Computed values

We ran DFT-r2SCAN on Nb3N5 (space group Cmcm, #63) and found that its ρ is 5.635 g cm⁻³, its mean NN distance is 1.985 Å, its a-axis length is 3.863 Å, its cell parameter along the b axis is 10.31 Å, its lattice parameter c is 10.32 Å and its avg. distance from Nb to its 6 NNs is 2.092 Å.